Simulation summary

When C10H5ClO3 in P-1 is calculated with r2SCAN+rVV10, the formation energy is -0.23 eV/atom.

We ran DFT (r2SCAN) on Ba3PuNb2O9 in P-3m1 and found that its formation energy is -3.19 eV/atom.

We ran DFT (r2SCAN) on La8AgZn2 in C2/m and found that its formation energy is -0.16 eV/atom.

We ran DFT (r2SCAN) on Hf2Zr2Ni2In5 in P2/m and found that its formation energy is -0.43 eV/atom.

We ran DFT (r2SCAN) on Sc2CuAl3 in R-3m and found that its formation energy is -0.52 eV/atom.

We ran r2SCAN+U+rVV10 on MnAl2I2Br6 in C2/m and found that its formation energy is -1.12 eV/atom.

We ran DFT (r2SCAN) on NiCu3 in Fm-3m and found that its formation energy is 0.06 eV/atom.

We ran DFT (r2SCAN) on Sn in I4/m and found that its formation energy is 0.18 eV/atom. As measured, Sn (grey, Fd-3m) has a formation enthalpy of -2.1 kJ/mol (298 K).

When Mg2Au8Al in Immm is calculated with DFT (r2SCAN), the formation energy is -0.36 eV/atom.

When Ca2CoH5 in I4mm is calculated with DFT (r2SCAN), the formation energy is -0.56 eV/atom.

We ran DFT (r2SCAN) on Ag3Ga11 in Cm and found that its formation energy is 0.09 eV/atom.

When K2TiSi6O15 in P21 is calculated with DFT (r2SCAN), the formation energy is -2.99 eV/atom.

When LaCoSn2 in Cmcm is calculated with DFT (r2SCAN), the formation energy is -0.46 eV/atom.

We ran r2SCAN+rVV10 on CsTl2SbCl6 in R3 and found that its formation energy is -1.36 eV/atom.

We ran r2SCAN+U on Li2AcPuF8 in I-4 and found that its formation energy is -3.94 eV/atom.

When Sc5Pt9Si7 in P-6 is calculated with DFT (r2SCAN), the formation energy is -1.19 eV/atom.

When Sr3Pd7Ag2 in R-3m is calculated with DFT (r2SCAN), the formation energy is -0.54 eV/atom.

When TaMnRuGa in F-43m is calculated with DFT (r2SCAN), the formation energy is -0.33 eV/atom.

We ran DFT (r2SCAN) on TlAc2InO6 in P21/c and found that its formation energy is -2.50 eV/atom.

We ran DFT (r2SCAN) on Mg6Pt2In in Immm and found that its formation energy is -0.51 eV/atom.

We ran DFT (r2SCAN) on BaCoCm2S5 in I4/mcm and found that its formation energy is -1.93 eV/atom.

We ran DFT (r2SCAN) on Pd2Pt3Al2 in C2/m and found that its formation energy is -0.69 eV/atom.

We ran DFT (r2SCAN) on Y12Rh6Bi in Im-3 and found that its formation energy is -0.68 eV/atom.

When C15H10O2 in P-1 is calculated with r2SCAN+rVV10, the formation energy is -0.10 eV/atom.